Ti2AlN (space group P6_3/mmc), calcium atom occupying an aluminum lattice site (CaAl) by PBEsol on r2SCAN geometries (remark: not checked against measurements) -> dissolution energy of Ca with elemental bulk Ca and Al as reference states 2.78 eV
amorphous In-Ga oxide (In:Ga = 1:2), In atom (neighbours O at 2.04, 2.07, 2.13, 2.23, 2.33 and 2.59 Å; nearest metal Ga at 3.15 Å; 2.71 Å from the defect) at interstitial H (charge +1; as a hydroxyl; nearest metals Ga at 2.5 Å, Ga at 2.7 Å, Ga at 2.7 Å, In at 2.7 Å and Ga at 3.3 Å) by r²SCAN (remark: not checked against measurements; a learned potential made the glass; without the cell's charged background, about 0.2 eV higher per unit of positive charge; with the core hole its sign may differ) -> initial-state contribution to the In 1s binding energy shift from the average over In atoms in the defect-free film -0.03 eV, initial-state ΔBE(In 1s) vs. the same atom without the defect 0.19 eV
amorphous In-Zn oxide (In:Zn = 1:1), O atom (bonded to 3 In and 1 Zn at 2.10 to 2.24 Å), defect-free, quenched sample 6 by r²SCAN (remark: such values missed their lab check; a learned potential made the glass) -> ¹⁷O NMR quadrupolar coupling parameter C_Q 2.66 MHz, electric field gradient asymmetry parameter 0.41
bare Au(111) substrate, ordered monolayer of the alcohol C18H38O (R-OH → RO* + ½ H2, R = octadecyl), 3.92 molecules/nm², 2 per cell by rev-vdW-DF2 (remark: this kind of calculation missed its lab check; such changes were mostly too negative; without the herringbone reconstruction) -> ΔWF upon coating -0.82 eV
H interstitial in 4:1:1 (In:Sn:Zn) amorphous In-Sn-Zn oxide by r²SCAN (remark: a learned potential made the glass; not checked against measurements; the RPA puts such levels lower in energy; some of its traps are shallow in r2SCAN, and may ionise in a larger cell) -> standard deviation over samples of the +1/-1 occupancy level, each charge at its most stable site 0.08 eV
adsorbate-free Ta(110), surface Ta atom (bonded to 10 Ta, and to O and C of the adsorbate; 0.1 Å above the adsorbate-free surface's top heavy atom; one of 4 alike) beside intact adsorbed Mo(CO)6, adsorption density 0.81 nm⁻² by r2SCAN+rVV10 -> shortest Ta-Ta bond distance 2.79 Å, longest Ta–Ta bond length 3.33 Å, interatomic distance of the Ta-O bond (substrate to adsorbate) 2.24 Å, interatomic distance of the Ta-C bond (substrate to adsorbate) 2.31 Å
the aqueous cleavage of the Si-C bond of Si(OH)F2-CH2SiH3 (a cluster model of SiC or SiCO) by two HF, 3 further explicit waters, etchant at 1 mol/L, its parts already together, an alternative to the lowest path found, associative path by ωB97M-V/C-PCM//B3LYP-D4 (remark: this method missed its lab check) -> ΔG‡(25 °C, largest rise from reactants or any earlier minimum) 157.2 kJ/mol
homogeneous gas-phase protolytic reaction between ScBr2Cl and HCl producing ScBrCl2 and HBr by collision-limit rate theory on ωB97M-V//ωB97X-D3(BJ) (remark: this method missed its lab check on rates; no saddle was found, and the real rate may be far lower) -> decadic logarithm of an upper limit on the reaction rate constant in cm³ per molecule per second at 100 °C in the high-pressure limit -9.7, decadic logarithm of an upper limit on the reaction rate constant in cm³ per molecule per second at 200 °C in the high-pressure limit -9.6, decadic logarithm of an upper limit on the reaction rate constant in cm³ per molecule per second at 300 °C in the high-pressure limit -9.6, decadic logarithm of an upper limit on the reaction rate constant in cm³ per molecule per second at 400 °C in the high-pressure limit -9.6
hydroxylated hexagonal La2O3(0001) (10.0 OH/nm²), Cl atom (bonded to Hf, and to La of the surface) of intact adsorbed HfCl4, adsorption density 0.83 nm⁻² by HSE06 ΔSCF on r2SCAN+rVV10 geometries (remark: not checked against measurements; one of several forms of this termination; the surface is metastable, as it has a lower form; a bond of the surface opens; a little less sure, as it converged slowly) -> ΔBE(Cl 2p3/2) vs. Cl bonded to Hf in HfCl4(g) -3.74 eV
the gas-phase addition WO2Cl2 + H2S → WO(OH)(SH)Cl2 by PBE0-D3(BJ)//ωB97X-D3(BJ) (remark: not checked against measurements) -> heat of reaction ΔH at 298 K -22.1 kJ/mol
adsorbed NH3 on Mo(321) (cyclopentadienyl precoverage 2.4 nm⁻²), in-plane cell area 1.67 nm² by rev-vdW-DF2 (remark: the layer has a lower arrangement that the search missed) -> nearest-neighbour N_ads–Mo_surf distance 2.31 Å, d_max(N-H) within the adsorbate 1.03 Å
GaN (gallium(III) nitride), complex formed by a nitrogen interstitial and an aluminum atom occupying a gallium lattice site (N_i–Al_Ga), charge state +2, C1 symmetry by r²SCAN -> length of the defect's N-N bond from a single-k-point calculation in a supercell of 72 sites 1.184 Å, Al–N separation averaged over 4 neighbours of the defect's aluminum atom (72-site supercell, single-k-point sampling) 1.864 Å, total magnetic moment (spin contribution) 1 μ_B
clean monoclinic ZrO2(-111) slab, surface Zr atom (bonded to 6 O, and to O of the adsorbate; 1.4 Å below the adsorbate-free surface's top heavy atom; one of 3 alike) beside intact adsorbed W(CO)6, adsorption density 0.75 nm⁻² by HSE06 ΔSCF on r2SCAN+rVV10 geometries (remark: its lab check passed, but had no case like this; its calibration, in a metal, may not carry over; less sure, as electrons probably drifted into a level that the hole pulls down; less sure for a transition metal in a compound) -> Zr 3d5/2 core-level binding energy (CLBE, from the surface's pre-adsorption vacuum level, aligned to one measured peak) 186.80 eV
ordered Ga0.25Al0.75P (space group P-43m), interstitial tantalum (Ta_i), atomically ordered alloy, each species in equilibrium with its pure elemental phase by rev-vdW-DF2 with HSE06 band edges (remark: a lower state may be missing; not checked against measurements) -> formation energy with the Fermi level at midgap 3.57 eV, stable charge state q at midgap EF 1 e
GaAs(110) (clean surface), surface As atom (bonded to 3 Ga, and to W of the adsorbate; 0.2 Å below the adsorbate-free surface's top heavy atom) beside intact adsorbed WF6, adsorption density 0.74 nm⁻² by HSE06 ΔSCF on r2SCAN+rVV10 geometries (remark: its lab check passed, but had no case like this; its calibration, in a metal, may not carry over) -> As 3d5/2 core-level binding energy (CLBE, from the surface's pre-adsorption vacuum level, aligned to one measured peak) 46.01 eV
amorphous In-Zn oxide (In:Zn = 2:1), O atom (bonded to 4 In; 3.00 Å from the defect) at an O vacancy with one H 2.8 Å away (charge -1; as H on metal; the missing O was bonded to 3 In; the metals nearest to the vacant site are In at 1.4 Å, Zn at 2.0 Å, Zn at 2.4 Å, In at 2.5 Å and Zn at 3.2 Å) by r²SCAN (remark: not checked against measurements; a learned potential made the glass; the structure isn't a minimum in HSE06; it may ionize in a larger cell; metals trap two of the electrons, and in HSE06 such forms are almost never as stable as charge +1; without the cell's charged background, about 0.2 eV higher per unit of positive charge; with the core hole its sign may differ) -> initial-state contribution to the O 1s binding energy shift from the average over O atoms in the defect-free film 0.13 eV, initial-state ΔBE(O 1s) vs. the same atom without the defect -0.01 eV
reaction MoH2Cp2* → MoH2(Cp)* + (Cp)* on Mo/Si-terminated tetragonal MoSi2(110) by rev-vdW-DF2 (remark: this method puts whole depositions too far uphill) -> ΔrE for separately adsorbed species -0.28 eV
Ge(001)-(2×1)-H surface, reaction Ga(CH3)3(g) + H* → Ga(CH3)2* + CH4(g) (exchange with a surface group; the two bonds swap partners) at a surface Sn atom next to Ge, A = 2.56 nm² per surface cell by transition-state theory on r2SCAN+rVV10 (remark: not checked against measurements) -> base-10 logarithm of the per-site rate (s⁻¹, per free site) of barrier crossing from the gas at 1 Torr and 300 °C -2.3, base-10 logarithm of the per-site rate (s⁻¹, per free site) of barrier crossing from the gas at 1 Torr and 400 °C -1.9, base-10 logarithm of the per-site rate (s⁻¹, per free site) of barrier crossing from the gas at 1 Torr and 500 °C -1.6, log10 k_ads→TS (k in s⁻¹) at 300 °C 5.7, log10 k_ads→TS (k in s⁻¹) at 400 °C 6.7, log10 k_ads→TS (k in s⁻¹) at 500 °C 7.4
interstitial Si near the interface of HfO2/SiO2 on Si(001), 2.2 Å into the amorphous SiO2 from interface 2, the first interface of SiO2 with HfO2, bonded to 4 O at charge +2, bonded to 2 O at charge 0 by r²SCAN (remark: one site in one model; one charge is only metastable; includes a wider rearrangement of the stack; the defect moves or rebonds away from this site; not converged with the cell's size; its depth differs with its charge; the same calculation in HSE06 missed its lab check) -> +2/+1 trap level above the silicon valence band edge 0.97 eV
the reaction Sc(MeCp)3* → Sc(MeCp)2* + (MeCp)* on Al/Sc-terminated Al3Sc(111) precovered with 6.9 H per nm², 2.03 nm² cell by harmonic transition-state theory on rev-vdW-DF2 (remark: this method missed its lab check on clean surfaces' barriers; the barrier may be too high, as the path starts above the reactants' lowest state; the surface itself rearranges; the search may have missed a lower arrangement of the layer; any barrier to entering the layer is left out; no saddle was found on the path; may be too fast, as any rise to the separated fragments isn't counted) -> log10 of the reactive sticking probability at 300 °C, assuming no blocking by the layer -0.7
quartz-type germanium oxide, phosphorus atom occupying a germanium lattice site (PGe), charge +1, C2 symmetry, local vibrational mode: the 2nd highest of 9, mainly a stretch of O-P by RPBE at r2SCAN's lattice (remark: its lab check passed, but had no case like this) -> ν_harm 1020 cm^-1
Sr-site-substituted SrTiO3 in the perovskite structure (2 Pb per 8 f.u.), one special quasirandom structure, stress-free, symmetry Pm, pseudocubic axes a ≤ b ≤ c, single domain, 0 K, clamped by LDA (remark: the same calculation in r2SCAN+rVV10 missed its lab check; a very soft mode makes the permittivity uncertain along one axis; the cell is polar, so this may be a frozen ferroelectric's response; omits the quantum motion that keeps real SrTiO3 non-polar) -> average static permittivity ⟨εs⟩ 408, static dielectric tensor component εaa 840, b-axis static k value 240, total (ionic + electronic) dielectric constant in the c direction 147
Si (silicon), complex formed by a silicon interstitial and bismuth at a substitutional site (Si_i–Bi_Si), net magnetization 0 μB (q = +1), 1 μB (q = 0), metastable geometry for q = +1 by HSE06 (remark: it has rearranged away from the named sites; such energies were too low in their lab check) -> vertical luminescence energy for conduction-band electron capture, initial defect charge +1 0.79 eV, vertical excitation energy from the defect level to the CBM, initial charge state 0 0.86 eV, classical (Franck-Condon) emission energy for radiative hole capture at charge 0 0.27 eV, E_opt (vertical), hole photoionization to the valence band from charge +1 0.35 eV
decomposition of N(CH3)2* to CH3NCH2* + H* over silicon-terminated Mo3Si(110) with preadsorbed nitrogen (14.8 atoms/nm²), in-plane cell area 1.35 nm² by harmonic transition-state theory on RPBE//rev-vdW-DF2 (remark: the surface itself rearranges; the layer rearranges into a lower form than its reference; the layer has a lower arrangement that the search missed; counts from the reactant's rearranged layer; may include a further rebuilding of the surface) -> log10 of the rate constant of the forward reaction in s⁻¹ at 200 °C -0.2, log10 of the rate constant of the forward reaction in s⁻¹ at 300 °C 2.0, log10 of the rate constant of the forward reaction in s⁻¹ at 400 °C 3.6
α-In2Se3-type monolayer of GaInSeTe2 with Te-Ga-Se-In-Te stacking from the bottom, polarization-flipped form with the fourfold metal on top, at the lattice of the polar form with the fourfold metal at the bottom by r2SCAN+rVV10 (remark: not checked against measurements; the reversed form is unstable) -> VBM energy at 0.32 of the Γ→M path referenced to the vacuum level above -5.106 eV, vacuum-aligned CBM at M (top-side vacuum reference) -4.088 eV
pre-reaction complex of the gas-phase protolysis Zr(CH3O)3Cl + CH3OH → Zr(CH3O)4 + HCl, calculated as a singlet by r2SCAN-D4//ωB97X-D3(BJ) (remark: not checked against measurements) -> H − H(separated reactants) at 298 K -56.1 kJ/mol
amorphous oxide with a metal composition of In:Ga:Zn = 1:1:2, O atom (bonded to 2 In and 1 Zn; 3.62 Å from the defect) at an O vacancy (charge 0; the missing O was bonded to 1 In and 2 Zn; nearest metals Zn at 1.6 Å, Zn at 1.6 Å, In at 2.1 Å, Zn at 2.8 Å and In at 3.0 Å) by r²SCAN (remark: such values missed their lab check; a learned potential made the glass) -> ¹⁷O NMR quadrupolar coupling parameter C_Q 3.54 MHz, electric field gradient asymmetry parameter 0.72
InP(110) (clean surface), surface P atom (bonded to 3 In, and to In of the adsorbate; 0.1 Å below the adsorbate-free surface's top heavy atom) beside reacted InMe3 (split into C2H6In (on In and P) and CH3 (on P)), adsorption density 0.68 nm⁻² by PBEsol ΔSCF on r2SCAN+rVV10 geometries (remark: its lab check passed, but had no case like this; other products may be lower) -> P 2p3/2 core-level binding energy (CLBE, from the surface's pre-adsorption vacuum level, aligned to one measured peak) 133.60 eV, P 2p3/2 core-level shift with respect to the substrate line 0.09 eV
amorphous In-Zn oxide (In:Zn = 1:3), Zn atom (bonded to 4 O at 1.89 to 2.08 Å) (the higher in coupling of 2 such), defect-free, quenched sample 6 by r²SCAN (remark: such values missed their lab check; a learned potential made the glass; the sign means little, as η is near 1) -> C_Q(⁶⁷Zn) -18.2 MHz, electric field gradient asymmetry parameter 0.93
reaction Ir(CH2CHCHCH2)(Cp)* + O* → Ir(CH2CHCHCH2)* + cyclo[CH(O)CHCHCHCH]* on Ir(211) by harmonic transition-state theory on rev-vdW-DF2 (remark: this method missed its lab check on barriers; the path may rise further; a lower minimum lies just before the saddle; only an estimate, as no saddle converged) -> log10 of the site-normalized forward rate constant in s⁻¹ at unit coverages, 200 °C -10.7, log10 of the site-normalized forward rate constant in s⁻¹ at unit coverages, 300 °C -6.6, log10 of the site-normalized forward rate constant in s⁻¹ at unit coverages, 400 °C -3.7
rutile GeO2 (P42/mnm) with Sb/(Sb+Ge) = 2.08% (7.5×10²⁰ cm⁻³), without spin-orbit coupling, periodic arrangement of neutral dopant atoms, undoped bulk r2SCAN cell dimensions by TASK on r2SCAN geometries (remark: not checked against measurements) -> EF − EC (rigid-band approximation, undoped host at the same electron concentration) 0.834 eV, D(EF) for rigid bands of the pure host at matched electron density 1.6e+21 per eV per cm³
beta-gallia (space group C2/m), complex formed by a beryllium atom occupying a gallium lattice site and a beryllium atom occupying a gallium lattice site (BeGa–BeGa), charge -1, spin 1/2, on the Ga site with 4 O at a mean 1.84 Å and the Ga site with 4 O at a mean 1.84 Å, about Cs symmetry, nucleus: O with 2 Be at 1.81 Å and 1 Ga at 2.12 Å, with the most spin by DD-PBE0 on HSE06 geometries -> isotropic part of the ¹⁷O hyperfine tensor -62.4 MHz, anisotropic ¹⁷O hyperfine coupling constant b (A∥ = a + 2b) -134 MHz, oxygen-17 quadrupole coupling constant (QCC) -13.6 MHz, spin density integrated over the atom's Voronoi cell 0.896 electrons